Computed values

With optB86b-vdW, we obtain for a two-dimensional structure of Mn2Ga2Se5 (remark: not the ground state) a workfunction of 4.2 eV.
Calculations on LaRu2GeSi (I4mm, no. 107) with PET-MAD-S 1.6 (machine-learned potential) yield a bulk modulus B of 94 GPa.
With HSE06, we obtain for Cs substituting for K in K2H4CdCr2O10 (P-1) (16.7% Cs) a calculated largest gap near EF of 4.334 eV and a calculated occupied-unoccupied gap of 4.334 eV.
With r2SCAN+D3(BJ), we obtain for In2Al3Ga3Te4S4 (Cm, no. 8) an InGa3Te2S2–InAl3Te2S2 mixing energy (P3m1 endmembers as reference) of -13.63 meV per atom.
Calculations on VSn4Se10 (C2/m, no. 12) with r2SCAN+D3(BJ) yield a calculated band gap of 0.0 eV.
Calculations on ScHfCoZn (P4mm, no. 99) with MS-B86bl (remark: doubtful) yield a largest atomic spin magnetic moment of 1.205 μB.
Calculations on Ir5RhCo8 (C2, no. 5) with HSE06 yield a calculated band gap of 0.0 eV.
With PBEsol, we obtain for ScRu2Bi (Fm-3m) a frequency of the lowest Γ-point optical mode (negative values denote imaginary frequencies) of 163.7 1/cm.
With HSE06, we obtain for the As(P) defect in PbBiPO5 (P-1, no. 2) (site fraction 1/6) a calculated largest gap near EF of 4.634 eV and a calculated occupied-unoccupied gap of 4.634 eV.
Calculations on the Mn(Ge) defect in hexagonal-diamond Ge (P63/mmc, no. 194) (site fraction 1/48) with r2SCAN (remark: doubtful: the moment doesn't fit the electron count, so bands are partly filled on this k-mesh) yield a total magnetization of the cell of 3.5 μB and a largest atomic spin magnetic moment of 3.552 μB.
With mBEEF, we obtain for the Sb(Se) defect in CsHSe (R3m, no. 160) (site fraction 1/16) (remark: doubtful: the result may have an error that comes from the set-up or the analysis) a largest atomic spin magnetic moment of 0.327 μB.
Calculations on a (0 1 0)-oriented surface of Al2O3 (P21/c, no. 14) (12.0 Å slab) with rSCAN yield an ionization potential (IP) of 7.7 eV.
Calculations on a (0 1 0)-oriented surface of HfRuSi (Pnma, no. 62) (4.0 Å slab) with HSEsol yield a density of states within about 0.2 eV of the Fermi energy of 0.704 states/eV per atom.
Calculations on the neutral Mg(i) defect in MgInBi (F-43m, no. 216) (24-site supercell, all Δμ = 0 relative to the elemental phases) with LDA (remark: doubtful: it includes the strain energy of another functional's geometry) yield a formation energy of 0.0 eV.
With PBEsol, we obtain for a (1 1 0)-oriented surface of CoPtCu2 (P4mm, no. 99) (3.8 Å slab) a surface energy γ of 2.2 J/m2.
Calculations on the neutral Au(i) defect in Ba3Au4Al4 (I-42m, no. 121) (33-site supercell, all Δμ = 0 relative to the elemental phases) with r2SCAN yield a formation energy of 0.5 eV.
Calculations on a sheet of SiSTe (P21/c) (2 layers) with r2SCAN+rVV10 yield an ionization potential (IP) of 5.9 eV.
With PBEsol, we obtain for the neutral v(Mo) defect (next to 12 Fe, 3 Mo and 1 Sc) in ScMo3Fe8 (P3m1, no. 156) (36-site supercell, all Δμ = 0 relative to the elemental phases) (remark: doubtful) a formation energy of 3.5 eV.
With HSE06, we obtain for the neutral Pd(S) defect in PdPS (P213, no. 198) (24-site supercell) a density of states within about 0.4 eV of the Fermi energy of 0.354 states/eV per atom.
With PBEsol, we obtain for a (0 0 1)-oriented surface of LuNbO4 (C2/m, no. 12) (6.7 Å slab) a surface energy γ of 1.1 J/m2.
With HSE06, we obtain for a (1 0 0)-oriented surface of Rb2AgBiCl6 (I4/m, no. 87) (7.3 Å slab) an ionization potential (IP) of 7.2 eV.
Calculations on a (1 1 0)-oriented surface of Mg3HfPd4 (P4/mmm, no. 123) (9.2 Å slab) with WC yield a density of states within about 0.2 eV of the Fermi energy of 0.485 states/eV per atom.
With PBEsol, we obtain for a (1 0 1)-oriented surface of ZrTiAg (P4/nmm, no. 129) (9.7 Å slab) a calculated band gap of 0.0 eV.
Calculations on a (1 0 0)-oriented surface of CaTiF6 (C2/m, no. 12) (8.2 Å slab) with r2SCAN yield an E_vac − E_CBM of 4.7 eV.
Calculations on the In(Pd) defect in L11 PdAg (site fraction 1/16) with PBEsol (remark: doubtful) yield a density of states within about 0.4 eV of the Fermi energy of 0.470 states/eV per atom.
With HSE06, we obtain for the neutral v(Ga) defect (site 6 of 6) in InGa6P7 (R3m, no. 160) (42-site supercell, all Δμ = 0 relative to the elemental phases) (remark: doubtful: it includes the strain energy of another functional's geometry) a formation energy of 5.4 eV.
Calculations on the (100) surface of NiBi (Cmcm) (3.7 Å film) with r2SCAN yield a workfunction of 4.3 eV.
Calculations on Cd8O2SeS5 (Pm) with WC (remark: doubtful: it includes the strain energy of another functional's geometry) yield a formation energy of -0.7 eV atom⁻¹.
Calculations on the (010) surface of W2CoNi (C2/m) (5.5 Å film) with HSE06 yield a calculated band gap of 0.0 eV.
Calculations on Pd substituting for In in TlSe-type InGaTe2 (I4/mcm) (25% Pd) with HSE06 yield a calculated occupied-unoccupied gap of 0.000 eV.
With LDA, we obtain for the Se(Te) defect in ZrTe (P-6m2, no. 187) (site fraction 1/18) (remark: doubtful: it includes the strain energy of another functional's geometry) an energy of substitution of -0.7 eV.
Calculations on the P(O) defect (site 3 of 4) in AsNbO4 (Pc, no. 7) (site fraction 1/16) with HISS yield a calculated largest gap near EF of 2.268 eV, a calculated occupied-unoccupied gap of 2.268 eV, a total magnetization of the cell of 1 μB and a largest atomic spin magnetic moment of 0.504 μB.